Calculated properties

intermetallic Ti2CrZn in P4/mmm, no. 123 by PBEsol => bulk modulus B 143 GPa
intermetallic Fe7Sn in I4/mmm, no. 139 by PBEsol => bulk modulus B 179 GPa
calcium bismuth iodide (Ca2BiI) in R-3m, no. 166 by PBEsol => bulk modulus B 26 GPa
Li in I4/mmm, no. 139 by CHGNet 0.3.0 (machine-learned potential) (remark: doubtful) => bulk modulus B 20 GPa [measured: Li (bcc, Im-3m): bulk modulus 11.6 GPa (298 K)]